Simulation summary

## baddeleyite (ZrO₂), vacancy–Al defect pair (V_O–Al_Zr), charge +2, spin 1/2, on the O site with 3 Zr at a mean 2.09 Å, about C1 symmetry, nucleus: O with 3 Zr at 2.07 to 2.16 Å, 2.76 Å from the atom with the most spin
HSE results
oxygen-17 hyperfine interaction tensor eigenvalue closest to zero: -2.50 MHz
intermediate-magnitude principal value of the ¹⁷O hyperfine tensor: -2.56 MHz
oxygen-17 hyperfine interaction tensor eigenvalue farthest from zero: -13.1 MHz
core-polarisation term of the isotropic ¹⁷O HFCC: 2.67 MHz

## corundum (Al₂O₃), La–Cl defect pair (La_Al–Cl_O), charge 0, spin 1/2, about C1 symmetry, nucleus: O with 4 Al at 1.80 to 1.99 Å, 3.34 Å from the atom with the most spin
HSE results
remark: this charge is never the stable one
oxygen-17 hyperfine interaction tensor eigenvalue closest to zero: -169 MHz
intermediate-magnitude principal value of the ¹⁷O hyperfine tensor: -169 MHz
oxygen-17 hyperfine interaction tensor eigenvalue farthest from zero: -195 MHz
core-polarisation term of the isotropic ¹⁷O HFCC: 3.83 MHz

## monoclinic HfO₂, S–C defect pair (S_O–C_O), charge -1, spin 1/2, on the O site with 4 Hf at a mean 2.20 Å and the O site with 3 Hf at a mean 2.08 Å, about C1 symmetry, nucleus: O with 4 Hf at 2.12 to 2.31 Å, 2.76 Å from the atom with the most spin
HSE results
remark: this charge is never the stable one
oxygen-17 hyperfine interaction tensor eigenvalue closest to zero: -2.79 MHz
intermediate-magnitude principal value of the ¹⁷O hyperfine tensor: -3.13 MHz
oxygen-17 hyperfine interaction tensor eigenvalue farthest from zero: -8.79 MHz
core-polarisation term of the isotropic ¹⁷O HFCC: 1.43 MHz

## ordered Hf₀.₅Zr₀.₅O₂ (space group Pc, No. 7), O–W defect pair (Oᵢ–W_Hf), polar orthorhombic phase, Hf and Zr in alternate (001) planes, charge +1, spin 1/2, about C1 symmetry, nucleus: O with 2 Zr at 2.02 to 2.16 Å and 1 Hf at 2.09 Å, 2.48 Å from the atom with the most spin
HSE results
remark: this charge is never the stable one
oxygen-17 hyperfine interaction tensor eigenvalue closest to zero: -0.53 MHz
intermediate-magnitude principal value of the ¹⁷O hyperfine tensor: -0.63 MHz
oxygen-17 hyperfine interaction tensor eigenvalue farthest from zero: -13.4 MHz
core-polarisation term of the isotropic ¹⁷O HFCC: 3.34 MHz